Computed values

Y2NiIn(110) surface in P4/mmm, film thickness 7.2 Å by MGGAC -> work function φ 3.53 eV
TaWN(10-10) surface in P31m, film thickness 18.0 Å by r2SCAN+D3(BJ)-ATM -> work function φ 4.26 eV
FeCo2Pt3Ni2(110) surface in P4mm, film thickness 3.8 Å by GGA-PBEsol -> work function φ 5.25 eV
Fe2PdAl2B2(100) surface in Cmmm, film thickness 4.3 Å by HSE06 hybrid DFT -> work function φ 4.42 eV
NiCu5 in C2/m, (100) surface, 15.0 Å film by DFT-LDA -> work function φ 4.53 eV
BaSnBi2(001) surface in Cmcm, film thickness 9.0 Å by HSE06 hybrid DFT -> work function φ 4.01 eV
MgScRhPd, (110) thin film, t ≈ 11 Å, outermost Mg atoms replaced with Cd by DFT-LDA -> work function φ 4.39 eV
TiPdSi(010) surface in Pnma, film thickness 3.7 Å by r2SCAN meta-GGA -> work function φ 4.48 eV
IrRhPd in P-3m1, (10-10) surface, 4.7 Å film by DFT-LDA -> work function φ 5.42 eV
TaMo(110) surface in Pmmm, film thickness 11.7 Å by BEEF-vdW -> work function φ 4.22 eV
Hf2Ni4ZnIn, (10-10) thin film, film thickness ~7 Å by HSE06 hybrid DFT -> work function φ 3.96 eV
SrIrSi(001) surface in P213, film thickness 9.7 Å by HSEsol -> work function φ 2.20 eV